Computed values

Calculations on CB electrons in LiAlSiO4·H2O (space group Pna2_1, No. 33) with HSE06 with spin–orbit coupling yield a Seebeck coefficient at 900 K (doping 1e+18 per cm³) of -551 μV/K, a Seebeck coefficient at 900 K (doping 1e+19 per cm³) of -354 μV/K and a Seebeck coefficient at 900 K (doping 1e+20 per cm³) of -170 μV/K.
Calculations on CB electrons in BaF6Pb (space group R-3, No. 148) with HSE06 with spin–orbit coupling yield a Seebeck coefficient at 900 K (doping 1e+18 per cm³) of -608 μV/K, a Seebeck coefficient at 900 K (doping 1e+19 per cm³) of -411 μV/K, a Seebeck coefficient at 900 K (doping 1e+20 per cm³) of -220 μV/K and a Seebeck coefficient at 900 K (doping 1e+21 per cm³) of -71 μV/K.
With r2SCAN with spin–orbit coupling, we obtain for p-type carriers in CdSb2Si (space group I-42d, No. 122) (remark: The undoped crystal's own electrons and holes change the coefficient by 10 μV/K or more up to 10¹⁹ per cm³ at 900 K, and the second set's often at heavier doping and lower temperature too. Those values hang on the gap, and on giving electrons and holes the same relaxation time. r2SCAN usually makes a gap too narrow. HSE06 gives these bands a gap of 0.84 eV) a Seebeck coefficient at 900 K (doping 1e+18 per cm³) of 139 μV/K, a Seebeck coefficient at 900 K (doping 1e+19 per cm³) of 351 μV/K, a Seebeck coefficient at 900 K (doping 1e+20 per cm³) of 195 μV/K and a Seebeck coefficient at 900 K (doping 1e+21 per cm³) of 86 μV/K.
Calculations on holes in Ca4PtO6 (space group R-3c) with r2SCAN with spin–orbit coupling (remark: The holes are so heavy that they may hop rather than move in bands, which the calculation assumes) yield a Seebeck coefficient at 900 K (doping 1e+18 per cm³) of 830 μV/K, a Seebeck coefficient at 900 K (doping 1e+19 per cm³) of 632 μV/K, a Seebeck coefficient at 900 K (doping 1e+20 per cm³) of 433 μV/K and a Seebeck coefficient at 900 K (doping 1e+21 per cm³) of 232 μV/K.